DFT results

cotunnite HfO2 (Pnma), -1% uniaxial strain along [010] | HSE06 | strong optical absorption onset E_onset at 10 μm⁻¹ 6.633 eV | spectral reflectance at 589 nm 14.40 % | refractive index n (λ = 589 nm) 2.223 | k (589 nm) 0.000 | refractive index n (λ = 193 nm) 2.844 | k (193 nm) 0.107; vs measured: unstrained HfO2 (phase not stated): refractive index 1.95 (infrared)
NaHg2GaS4 (I-42m), +2.25% biaxial strain in the (001) plane | DD-r²SCANH | calculated direct gap E_g,dir 1.707 eV
SnGe3 (I-42d) | r2SCAN | a-axis lattice constant 5.908 angstrom | cell parameter along the c axis 11.75 angstrom | mass density 5.450 g/cc | ⟨d_NN⟩ 2.514 angstrom
Hg2SnSTeSe (Cmcm) | mTASK | density of states within about 0.4 eV of the Fermi energy 0.294 states/eV per atom